Calculated properties

Calculations on a W<sub>3</sub>Re(0 1 0) slab (space group Immm) (d<sub>slab</sub> = 4.4 Å) with LDA (remark: doubtful: it includes the strain energy of another functional's geometry) yield a surface energy per unit area of 3.3 J/m^2.
With PBE, we obtain for corundum-type gallium oxide (remark: doubtful: it includes the strain energy of another functional's geometry) a formation energy per atom of -1.8 eV per atom. As measured, Ga2O3 (C2/m) has a formation enthalpy of -1083.3 kJ/mol (298 K).
With LDA, we obtain for neutral interstitial nitrogen in beta-gallium nitride (N-rich case, periodic cell with 32 atoms) a formation energy of 4.6 eV.
With PBE, we obtain for a neutral Li vacancy in NaLiNb2O6 (space group R3) (40-atom cell) a total spin moment per cell of 0.957 Bohr magnetons and a largest atomic spin magnetic moment of 0.064 Bohr magnetons.